Simulation summary

TiN (100), bare, inhibitor layer of diethyl sulfide (bound by Et2S → C2H5S* + C2H5*), 1.78 nm² cell / r2SCAN+rVV10 (remark: this method missed its lab check on layers' densities and losses) / full-layer coverage, until sites run out or further molecules gain over 0.5 eV less than the first: 2.2 molecules per nm²
180°-twisted (antiparallel) ZrSe2 bilayer whose stacking slides from AbC AcB to AbC BaC, under a vertical pressure of 2 GPa, sites lettered from the bottom, anions in capitals / r2SCAN+rVV10 (remark: not checked against measurements) / monolayer 2D elastic constant C11: 72.7 N/m / monolayer 2D elastic constant C12: 13.8 N/m
Mn impurity at the Σ5 (310)[001] symmetric tilt grain boundary in face-centered cubic Cu, substituting for Cu 2.1 Å from the boundary plane, one solute atom per 0.81 nm² / r²SCAN (remark: this method missed its lab check) / segregation energy from substitutional solution in bulk copper (negative when the solute is bound): -0.06 eV
β-Si3N4 (#176), P substitutional on Si paired with a P substitutional on Si, charge 0, Cs symmetry, local vibrational mode: the 2nd highest of 4, mostly of atoms other than the defect's P, in a phonon gap / r²SCAN (remark: its lab check passed, but had no case like this) / harmonic frequency ω: 832 1/cm
unsupported (111) nanosheet comprising 8 cationic layers of orthorhombic Pca21-ZrO2, polar axis c, with 4 × (O replaced by 2 F) on each face per 46 Å² cell / r2SCAN+rVV10 (remark: not checked against measurements) / mean bond length of F bound to 1 cation (at the polarization's positive face): 1.89 Å / mean Bader charge of F bound to 1 cation (at the polarization's positive face): -0.65 e / mean bond distance from F to its 2 nearest-neighbor cations at the surface the polarization points toward: 2.17 Å / average net atomic charge (Bader) of fluorine with 2 cation neighbors at the polarization's positive face: -0.76 e / mean bond distance from F to its 3 nearest-neighbor cations at the surface the polarization points toward: 2.27 Å / average net atomic charge (Bader) of fluorine with 3 cation neighbors at the polarization's positive face: -0.79 e
the aqueous conversion of [Sr(C4H4O6)(H2O)7] (capped square antiprismatic, singlet, ligand bound by 2 carboxyl O, protonated at alcohol O ×2) to [Sr(C4H4O6)(H2O)6] (dodecahedral, singlet, ligand bound by 2 carboxyl O, protonated at alcohol O ×2), balanced by liquid water; ligand, in any protonation state: L-tartrate / LC-ωPBE-D3(BJ)/SMD//B3LYP-D4 with no outer waters (remark: not checked against measurements) / ΔG°(25 °C): -16.3 kJ mol⁻¹
porous OSG (SiCOH) with CH3/Si = 2/3 (Si27C18O45H54 cell), reaction Si-O + H2O → Si-OH + H-O of one molecule with one Si-O bond, at one 1.61 Å bond picked for a low transition state, with the attacked Si bonded to 4 O, and the leaving O to 2 Si at an angle of 148° to the bond / r2SCAN+rVV10 (remark: this method missed its lab check on reaction energies; the glass is a bond-switching model) / Gibbs free energy of reaction at 25 °C with each gas at 1 bar: 0.32 eV / Gibbs free energy of reaction at 400 °C with each gas at 1 bar: 0.94 eV / Gibbs free energy of reaction at 900 °C with each gas at 1 bar: 1.73 eV
the aqueous oxidation of the Ge-Si bond of GeH-Si at a corner of a ten-atom cage cut from silicon and capped with H, as on a (111) face, with Si elsewhere (a cluster model of SiGe) by H2O2, 3 further explicit waters, etchant at 1 mol/L, multistep oxidation / B3LYP-D4/C-PCM (remark: this method missed its lab check; ωB97M-V's barriers for Ge and SiGe are far above those from measured etch rates) / free-energy increase ΔG at 25 °C between the two states identified by ωB97M-V as setting the barrier: 126.1 kJ mol⁻¹
monoclinic HfO2 (#14), Ti substitutional on Hf, charge -2, spin 1, about C1 symmetry, nucleus: Hf with 7 O at 2.06 to 2.25 Å, 4.02 Å from the atom with the most spin / DD-PBE0 on HSE06 geometries / net unpaired spin inside the atomic Voronoi polyhedron: 0.004 electrons
clean Si(001)-2×1, band of the Si-Si stretch of SiH2 bonded to Si (one mode per cell) at the reacting site after the step Si2H6(g) → Si2H5* + H* (at the two atoms of one dimer (bare Si and bare Ge)), 2.4 nm² cell / r2SCAN+rVV10 (remark: the product may have lower forms) / mean length of the bonds involved in the stretch: 2.346 Å / Cartesian spring constant between the bonded atoms along the internuclear axis: 9.3 eV/Å²
wurtzite AlN with Sc on an Al site and O on an N site, paired, at the 180° domain wall on (21-30), an IDB* with a kink every 2½ cells, whose step moves those kinks, charge +1, defect at (0.333, 0.667, 0) and (-0.333, 0.333, 0) of the non-polar parent's cell, one defect per 82 Å² of wall / r2SCAN+rVV10 (remark: not checked against measurements) / Eb of the pristine domain wall (same wall area): 1.025 eV
amorphous ternary oxide containing gallium and zinc in a mole ratio of 5 to 1, O atom (neighbours Ga at 1.80 Å (which has 4 O), Ga at 1.83 Å (3 O); 2.41 Å from the defect) at an O vacancy (charge +1; the missing O was bonded to 3 Ga; nearest metals Ga at 1.8 Å, Ga at 2.1 Å, Ga at 2.6 Å, Ga at 3.1 Å and Ga at 3.1 Å) / r²SCAN (remark: a learned potential made the glass; this form is never the stable one in HSE06) / s contribution to the local spin moment in the PAW sphere: 0.008 electrons / p-orbital spin population in the atom's PAW sphere: 0.086 electrons
hydroxylated α-cristobalite SiO2(101) (single silanols, 4.9 OH/nm²), N atom (in C9H17HfN2O3; bonded to 2 C and Hf; accepting an H bond from O; one of 2 alike) of the adsorbed product of the step O-Hf(C5H5)(NMe2)2* + O3 → O-Hf(NMe2)2(C5H5O3)* (earlier: HfCp(NMe2)3 binds at O-H and loses NMe2 as HNMe2), coverage 0.61 per nm² / r2SCAN ΔSCF on r2SCAN+rVV10 geometries (remark: its lab check passed, but had no case like this; the product may have lower forms) / BE(N 1s) relative to E_vac of the surface prior to adsorption (single-line experimental calibration): 403.48 eV
Mo (#229), substitutional Al on the Mo site at the maximum of the generalized stacking fault energy (GSFE) curve for 1/2[11-1] slip on the (112) plane / r²SCAN (remark: not checked against measurements) / E_seg at the site nearest the fault plane, negative for binding: -0.393 eV
amorphous InGaZnO4 of low density (4.75 g/cm³), In atom (bonded to 5 O at 2.06 to 2.22 Å), defect-free, quenched sample 5 / r²SCAN (remark: such values missed their lab check, which had only other elements; a learned potential made the glass) / ¹¹⁵In nuclear quadrupole coupling constant (C_Q): -176 MHz / asymmetry parameter of the nuclear quadrupole interaction: 0.69
hydroxylated hexagonal La2O3(0001), with 10.0 OH per nm², full inhibitor layer of butanethiol (bound by BuSH + OH* → C4H9S* + H2O), 1.20 nm² cell, 5.8 molecules per nm² / r2SCAN+rVV10 (remark: this method missed its lab check on layers' densities and losses; the slab has a lower form) / layer-averaged reaction energy per molecule: -0.12 eV / re-adsorption reaction energy of the least strongly bound molecule: 0.04 eV
amorphous ternary oxide containing indium and zinc in a mole ratio of 1 to 2, O atom (bonded to 2 In and 2 Zn; 3.07 Å from the defect) (the lower in coupling of 2 such) at interstitial H (charge -1; as a hydroxyl; nearest metals Zn at 2.4 Å, In at 2.4 Å, In at 2.8 Å, Zn at 3.0 Å and In at 3.0 Å) / LAK on r2SCAN geometries (remark: such values missed their lab check; a learned potential made the glass; it may ionize in a larger cell; metals trap two of the electrons, and in HSE06 such forms are almost never as stable as charge +1; the sign means little, as η is near 1) / ¹⁷O quadrupole coupling C_Q (eQV_zz/h): -1.76 MHz
elementary step SiH3Br* + * → SiH2Br* + H* on W(110) / optB88-vdW//rev-vdW-DF2 (remark: not checked against measurements) / ΔE_rxn (species adsorbed separately): -0.40 eV
titanium silicide (TiSi2) (#63), O bound to the Ti vacancy, O next to 3 Si, including the vacancy's formation, O taken from H2O with release of H2, removed Ti referred to the pure element / PBEsol on rescaled r2SCAN geometries (remark: not checked against measurements) / solution energy E_sol excluding zero-point energy: 3.84 eV / solution energy E_sol with r²SCAN ZPE: 3.62 eV
CaZrO3 perovskite, (001) film at -2% biaxial strain, space group P21/m, pseudocubic axes a ≤ b / PBEsol on r2SCAN+rVV10 geometries (remark: this method missed its lab check) / optical relative permittivity parallel to a: 4.72 / relative permittivity at optical frequencies for E ∥ b: 4.62 / high-frequency relative permittivity parallel to the c axis: 4.74
an As dangling bond (backed by one As, one Ga and one In) with added OH near the interface of Al2O3 on As-terminated In0.5Ga0.5As(001), 0.9 Å into the In0.5Ga0.5As from interface 1, the upper As-terminated (001) face of In0.5Ga0.5As against Al2O3 / HSE06 (remark: one site in one model; shallow levels aren't counted; a lower structure may be missing; the passivant doesn't stay bonded at the defect; the defect moves or rebonds away from this site) / stable charge state q at EF = EV (In0.5Ga0.5As): -1 e / q(EF = E_CBM), In0.5Ga0.5As: -2 e
O-deficient, Gd-doped monoclinic Hf0.5Zr0.5O2 (P21/c), 12.5% of cation sites holding Gd and 3.12% of O sites empty for charge neutrality, stress-free, one quasi-random Hf14Zr14Gd4O62 cell / r²SCAN (remark: not checked against measurements) / energy referenced to the polar Pca21 structure: -26.4 meV per formula unit
dissociative attachment process e + CF3Cl → Cl⁻ + CF3 in the gas phase / B2GP-PLYP-D3(BJ)//ωB97X-D3(BJ) (remark: not checked against measurements) / 0 K thermochemical limit for the reaction: 0.04 eV
clean GaN(000-1)-2×2 with Ga adatoms, reaction AlCH3(g) → AlCH3* (adsorption of a growth species), 1.05 nm² cell / HSE06-D3(BJ)//r2SCAN+rVV10 (remark: not checked against measurements; a bond of the slab itself opens) / adsorbate binding energy Eb (negative if bound): -5.50 eV